monoclinic O7Si2SrZr(100) [#14], terminated by O over O and Si, from the bulk band edges / r2SCAN / ionization potential: 7.8 eV
orthorhombic yttrium scandate [#73], Mg_Y center, Wyckoff 8e, x = 0, y = 0.25, z = 0.04 / r²SCAN with HSE06 band edges (remark: further charges may be stable) / zero phonon line (electron capture at charge 0): 4.37 eV / relaxation energy (electron capture at charge 0): 1.24 eV / mean phonon energy (electron capture at charge 0): 53 meV / lower bound on the Huang Rhys factor (electron capture at charge 0): 23.5 / classical barrier to nonradiative capture (electron capture at charge 0): 1.97 eV / emission peak if radiative (electron capture at charge 0): 3.13 eV
Li5AlO4 [Pbca], F on O's site, site 8c at 0.23 0.24 0.75, in the growth that favours it most / r²SCAN with HSE06 band edges / formation energy with Fermi level in mid gap: 0.01 eV
tetragonal Al6LaRh(001) [#123], terminated by Al over 2 Al / r2SCAN / work function: 4.2 eV
beta-gallium oxide(001) [#12], terminated by O over Ga, from the bulk band edges / HSE06 / ionization potential: 9.2 eV
AgCuZnSiTe4 [I-4], Al on Si's site / r²SCAN+rVV10 with HSE06 band edges / transition level above valence band (0/-1): 0.04 eV / transition level below conduction band (0/-1): 0.94 eV
cubic RhSbSe [#198], H_i center / DD-RSH-CAM / transition level above valence band (+1/0): 0.96 eV / transition level below conduction band (+1/0): 0.05 eV
tetragonal O6Ti2V [#136] / r²SCAN+U / net moment: 0.0 μB per atom
Nb5Te4 [I4/m], dilute Zr solute / r2SCAN (remark: it replaces Nb) / heat of solution at saturation: 0.03 eV / change of volume: 4.5 Å³ per solute atom
tetragonal Ag2AlGaTe4 [#82], Vac_Al^0 center, Al-rich growth conditions / r²SCAN+rVV10 / unrelaxed formation energy: 3.61 eV
rhombohedral ILi2O6Sc [#146], Mg_Sc center, μi fixed by the host's decomposition phases / r²SCAN with HSE06 band edges (remark: further charges may be stable) / formation energy with Fermi level at valence band top (charge +1): 1.32 eV / formation energy with Fermi level at valence band top (charge 0): 1.20 eV / formation energy with Fermi level at valence band top (charge -1): 2.56 eV
Cu2CdIn2Se5 [Cm], (001) surface, ending in half a plane of Se over CuSe / r²SCAN+rVV10 / work function: 5.7 eV
orthorhombic As6Ca5Ga2 [#55], Si_As center, Wyck. 4h, x/a = 0.02, y/b = 0.41, z/c = 0.5, allowed chemical potentials that minimize the defect's E_f / r²SCAN with HSE06 band edges (remark: further charges may be stable) / formation energy with Fermi level at valence band top (charge +1): 0.98 eV / formation energy with Fermi level at valence band top (charge 0): 0.97 eV / formation energy with Fermi level at valence band top (charge -1): 1.44 eV
orthorhombic Al4Mg2O18Si5(111) [#66], terminated by a half layer of O over MgO / r2SCAN / surface energy: 1.7 J/m²
La2RhAl4Ge2 [I4/mmm], (101) surface, ending in Al over Ge / r2SCAN / tensile surface stress averaged over directions: 1.3 N/m
aluminum arsenide, nearest-neighbor O_As–O_As pair / HSE06 (remark: the host may rearrange around O_As–O_As(-2); shallow levels aren't counted) / lowest stable charge: -2 e
h-boron nitride [#194], nearest-neighbor B_N–Mg_B pair / HSE06 (remark: B_N–Mg_B(+3) may not be converged) / net spin moment (charge +3): 0 μB
cuspidine (Ca4F2O7Si2), Vac_Ca center, Wyckoff 4e, x = 0.33, y = 0.14, z = 0.92 / r²SCAN with HSE06 band edges (remark: further charges may be stable) / transition level above valence band (-1/-2): 2.40 eV / transition level below conduction band (-1/-2): 4.05 eV
orthorhombic CuGaSSe [#24], F_S center / HSE06 / transition level above valence band (+1/-1): 1.25 eV / transition level below conduction band (+1/-1): 0.49 eV
rhombohedral HoRbSe2(10-14) [#166], terminated by Se over RbHo, from the bulk band edges / r²SCAN+rVV10 (remark: 4f levels left out) / electron affinity: 2.5 eV
monoclinic Ag3LaP2S8 [#15], Vac_La center, in the growth regime where the defect forms most readily / r²SCAN with HSE06 band edges / formation energy with Fermi level at valence band top (charge +1): 0.73 eV / formation energy with Fermi level at valence band top (charge -1): 2.13 eV / formation energy with Fermi level at valence band top (charge -2): 3.56 eV / formation energy with Fermi level at valence band top (charge -3): 5.14 eV
rhombohedral Al6Ge5 [#167], In_Ge center, Wyckoff 12c, x = 0, y = 0, z = 0.14, in the chemical potential limit that most favors the defect / r²SCAN with HSE06 band edges / formation energy with Fermi level at valence band top (charge 0): 1.32 eV / formation energy with Fermi level at valence band top (charge -1): 1.33 eV
triclinic AlK3P2 [#2], S_P center, 2i site at (0.41, 0.41, 0.96) / r²SCAN+rVV10 with HSE06 band edges (remark: further charges may be stable) / transition level above valence band (+1/0): 1.25 eV / transition level below conduction band (+1/0): 0.15 eV
Y5Ge0.75In2.25 [#193], substitutionally disordered alloy / r2SCAN / energy of formation: -0.6 eV per atom